film of B1 LaBi(100) on kesterite-type Cu<sub>2</sub>ZnSnS<sub>4</sub>(100); r²SCAN+rVV10 with HSE06 band edges (remark: this method failed a lab check: a barrier's change between two metals on one substrate); E<sub>c</sub> − E<sub>F</sub> at the interface 0.35 eV; E<sub>F</sub> − E<sub>v</sub> at the interface 0.98 eV
Fm-3m DyH2(111) on Fm-3m HfO2(111); r²SCAN+rVV10 with HSE06 band edges (remark: this method failed a lab check: a barrier's change between two metals on one substrate; 4f levels left out); E<sub>c</sub> − E<sub>F</sub> at the interface 1.16 eV; E<sub>F</sub> − E<sub>v</sub> at the interface 4.27 eV
P63/mcm Ti5Si3(10-11) on R3c Ag3AsSe3(11-20); r²SCAN+rVV10 with HSE06 band edges (remark: this method failed a lab check: a barrier's change between two metals on one substrate); E<sub>c</sub> − E<sub>F</sub> at the interface 1.01 eV; E<sub>F</sub> − E<sub>v</sub> at the interface 0.34 eV
P63/mmc AuSn(10-11) on P63mc CdS(10-10); r²SCAN+rVV10 with HSE06 band edges (remark: this method failed a lab check: a barrier's change between two metals on one substrate); E<sub>c</sub> − E<sub>F</sub> at the interface 0.72 eV; E<sub>F</sub> − E<sub>v</sub> at the interface 1.47 eV